{"formula": "Al substituting for Hf at the (011) twin boundary in monoclinic HfO₂", "case": "substitutional on Hf, 3.3 Å off the boundary plane, supercell charge -1, area per solute 1.13 nm²", "xc": "DFT (r2SCAN)", "remark": "not checked against measurements; no finite-size charge correction; the two grains differ in potential", "segregation energy from a substitutional site in bulk HfO2 (negative if bound) [eV]": -0.62}